{"formula": "NaSrCmWO₆", "sg": "F4̄3m", "xc": "DFT (r2SCAN)", "M_tot [μB per formula unit]": 0.00}
{"formula": "Ga₃Au₅Ba", "sg": "Cmcm", "xc": "DFT (r2SCAN)", "barium 5p occupation number per atom": 6.0, "normalized first moment of the occupied Ba 5p projected density of states about E_F [eV]": -13.85, "gold 5d occupation number per atom": 9.6, "normalized first moment of the occupied Au 5d projected density of states about E_F [eV]": -4.87, "gallium 4s occupation number per atom": 1.5, "normalized first moment of the occupied Ga 4s projected density of states about E_F [eV]": -6.51}
{"formula": "Rh2Pt6Sn", "sg": "P42/mnm", "xc": "DFT (r2SCAN)", "average net Bader charge per Rh atom [e]": 0.07, "average net Bader charge per Pt atom [e]": -0.23, "average net Bader charge per Sn atom [e]": 1.23}
{"formula": "BaFe₂P₂O₈", "sg": "P1", "xc": "r²SCAN+U", "effective mass of electrons along the crystallographic a axis [m0]": 4.9}
{"formula": "Mg3Au2Zn3", "sg": "Cmcm", "xc": "DFT (r2SCAN)", "nearest-neighbour bond length d(Au–Zn) [Å]": 2.62, "nearest-neighbour bond length d(Mg–Zn) [Å]": 2.74, "nearest-neighbour bond length d(Mg–Au) [Å]": 2.79}
{"formula": "C₅H₆O₄S₃", "sg": "C2/c", "xc": "r²SCAN+rVV10 shifted to the HSE06 gap", "long-wavelength index of refraction": 1.89, "optical dielectric constant": 3.58, "optical constant n at 589 nm": 1.97, "optical birefringence (λ → ∞)": 0.296, "589 nm birefringence": 0.378, "Abbe number V_d": 14}
{"formula": "NbV2S", "sg": "Cmcm", "xc": "DFT (r2SCAN)", "V_zz(Nb) [×10²¹ V/m²]": 6.60, "(V_xx − V_yy)/V_zz at the Nb site": 0.06, "Nb NQCC (absolute value) [MHz]": 51.1, "highest pure quadrupole resonance frequency of niobium [MHz]": 8.51, "V_zz(V) [×10²¹ V/m²]": -2.38, "(V_xx − V_yy)/V_zz at the V site": 0.09}
{"formula": "PaNiNaSe₃", "sg": "Cmcm", "xc": "DFT (r2SCAN)", "formation energy relative to the convex hull [meV per atom]": 0.0, "cohesive energy E_c [eV/atom]": 4.58, "calculated density [g/cm³]": 6.56, "spin-orbit-corrected formation energy per atom [eV/atom]": -1.303}
{"formula": "CuMg6ZnO8", "sg": "P4/mmm", "xc": "DFT (r2SCAN)", "net spin moment [μB per atom]": 0.00}
{"formula": "FeSrF₅", "sg": "P2₁/c", "xc": "r²SCAN+U", "iron 3d occupation number per atom": 5.5, "DOS-weighted average of E − E_VBM over occupied Fe 3d states [eV]": -4.90, "fluorine 2p occupation number per atom": 5.7, "DOS-weighted average of E − E_VBM over occupied F 2p states [eV]": -1.97}
{"formula": "Fe₅Ba₂Ge₄", "sg": "P1̄", "xc": "DFT (r2SCAN)", "Ba 5d partial density of states at the Fermi level per eV per Ba atom": 0.19, "Fe 3d partial density of states at the Fermi level per eV per Fe atom": 0.42, "Ge 4s partial density of states at the Fermi level per eV per Ge atom": 0.015, "Ge 4p partial density of states at the Fermi level per eV per Ge atom": 0.24}
{"formula": "Sc4InN2S", "sg": "P-6m2", "xc": "DFT (r2SCAN)", "shear modulus G [GPa]": 87.1, "E-modulus [GPa]": 212, "Poisson's ratio": 0.22, "calculated density [g/cm³]": 4.66, "incompressibility K [GPa]": 124, "universal anisotropy index A^U": 0.01}
{"formula": "Cs2AgPdBr5", "sg": "P4/mmm", "xc": "r²SCAN+rVV10 shifted to the HSE06 gap", "refractive index at 589 nm (E ⊥ c)": 2.70, "real part of the refractive index for E ∥ c at 589 nm": 2.00}
{"formula": "CaRb₂P₂O₆", "sg": "R3̄m", "xc": "DFT (r2SCAN)", "O NQCC (absolute value) [MHz]": 4.71, "highest pure quadrupole resonance frequency of oxygen [MHz]": 1.40}
{"formula": "PuP₅", "sg": "P2₁/m", "xc": "hybrid DFT (HSE06)", "calculated direct gap E_g^dir [eV]": 1.29}
{"formula": "Ba₄OCl₆ (barium oxide chloride)", "sg": "P6₃mc", "xc": "r²SCAN+rVV10", "B_0 [GPa]": 35}
{"formula": "Ga₂CuSe₄", "sg": "P4̄2m", "xc": "DFT (r2SCAN)", "shear modulus G [GPa]": 20.9, "E-modulus [GPa]": 54.7, "Poisson's ratio": 0.31, "calculated density [g/cm³]": 5.26, "incompressibility K [GPa]": 48.2, "universal anisotropy index A^U": 1.1}
{"formula": "Cu₂Pd₃Sr", "sg": "P6/mmm", "xc": "DFT (r2SCAN)", "remark": "metallic, and in good metals electrons carry most of the heat", "K/μ": 2.26, "longitudinal sound velocity [km s⁻¹]": 4.61, "transverse acoustic velocity [km s⁻¹]": 2.43, "mean acoustic wave velocity [km s⁻¹]": 2.72, "Debye temperature [K]": 312, "κ_min [W/(m·K)]": 0.78}
{"formula": "GaCu₃Y₂", "sg": "Fmmm", "xc": "DFT (r2SCAN)", "average net Bader charge per Y atom [e]": 1.70, "average net Bader charge per Cu atom [e]": -0.84, "average net Bader charge per Ga atom [e]": -0.89}
{"formula": "Fr8I3Br4", "sg": "C2/m", "xc": "r²SCAN+rVV10", "DOS at E_F [per eV per atom]": 0.089}
{"formula": "BiGa₄Zn", "sg": "C2/m", "xc": "DFT (r2SCAN)", "average net Bader charge per Zn atom [e]": 0.10, "average net Bader charge per Ga atom [e]": -0.02, "average net Bader charge per Bi atom [e]": -0.04}
{"formula": "CuFeBr2Cl2", "sg": "P1", "xc": "r²SCAN+U+rVV10", "largest spin magnetic moment in an atom-centered sphere [μ_B]": 3.79}
{"formula": "C₁₆H₁₂BClN₂", "sg": "P2₁", "xc": "r²SCAN+rVV10", "effective mass of electrons along the crystallographic a axis [m0]": 1.9, "electron mass parallel to the b-axis [m0]": 7.0, "out-of-plane (⊥ ab) electron effective mass m* [m0]": 19}
{"formula": "VCo7", "sg": "P-6m2", "xc": "DFT (r2SCAN)", "interband contribution to ε_2 at 3 eV": 19, "interband contribution to ε_2 at 5 eV": 5.5}
{"formula": "Zn₃CuCa₄", "sg": "Pmm2", "xc": "DFT (r2SCAN)", "interband contribution to ε_2 at 0.5 eV": 69, "interband contribution to ε_2 at 0.75 eV": 42, "interband contribution to ε_2 at 1 eV": 22, "interband contribution to ε_2 at 1.25 eV": 19, "interband contribution to ε_2 at 1.5 eV": 12, "interband contribution to ε_2 at 2 eV": 6.8}
{"formula": "C₁₇H₁₇NO", "sg": "P2₁", "xc": "DFT (r2SCAN)", "r2SCAN-calculated gap in the absence of spin-orbit effects [eV]": 3.02}
{"formula": "CuZrGe", "sg": "Pnma", "xc": "DFT (r2SCAN)", "interband contribution to ε_2 at 0.5 eV": 37, "interband contribution to ε_2 at 0.75 eV": 34, "interband contribution to ε_2 at 1 eV": 25, "interband contribution to ε_2 at 1.25 eV": 20, "interband contribution to ε_2 at 1.5 eV": 19, "interband contribution to ε_2 at 2 eV": 20}
{"formula": "Ni₂Sc₂Si₃", "sg": "Cmcm", "xc": "DFT (r2SCAN)", "L*": 77, "color coordinate a*": -2, "CIELAB b* (+ yellow, − blue)": 6, "C* (CIELAB color)": 7}
{"formula": "CaLaRh2In4", "sg": "Amm2", "xc": "DFT (r2SCAN)", "indium 5s occupation number per atom": 1.1, "normalized first moment of the occupied In 5s projected density of states about E_F [eV]": -5.95, "indium 5p occupation number per atom": 2.1, "normalized first moment of the occupied In 5p projected density of states about E_F [eV]": -2.73}
{"formula": "Al₄AuIrSr₂", "sg": "Amm2", "xc": "DFT (r2SCAN)", "shear modulus G [GPa]": 37.2, "E-modulus [GPa]": 92.7, "Poisson's ratio": 0.24, "calculated density [g/cm³]": 6.16, "incompressibility K [GPa]": 58.0, "universal anisotropy index A^U": 0.82}
{"formula": "MoTlCl₅", "sg": "P1̄", "xc": "r²SCAN+U+rVV10", "modulus of the Mo atomic spin moment with SO coupling [μ_B]": 1.43, "net spin moment with SOC [μB per formula unit]": 2.00}
{"formula": "Zn2Ga", "sg": "Fd-3m", "xc": "DFT (r2SCAN)", "zinc 3d occupation number per atom": 10, "normalized first moment of the occupied Zn 3d projected density of states about E_F [eV]": -8.11, "gallium 4s occupation number per atom": 1.6, "normalized first moment of the occupied Ga 4s projected density of states about E_F [eV]": -5.49, "gallium 4p occupation number per atom": 2.6, "normalized first moment of the occupied Ga 4p projected density of states about E_F [eV]": -4.03}